DFT results

alpha-Mg3Bi2 [P-3m1] by DFT-PBE => formation energy per atom -0.21 eV per atom [observed: formation enthalpy = -36.5 kcal/mol]
Ga<sub>3</sub>Al<sub>3</sub>P<sub>2</sub>As<sub>4</sub> [P3m1, No. 156] by DFT-PBEsol => unit-cell edge length a 3.946 Å, cell length c 19.51 Å
GeBiSbTe4 [C2/m] by DFT-PBEsol (remark: doubtful: it includes the strain energy of another functional's geometry) => formation energy per atom -0.14 eV per atom
SnSi<sub>5</sub>C<sub>6</sub> [Pm, No. 6] by PET-MAD-S 1.6 (machine-learned potential) => K<sub>0</sub> 197 GPa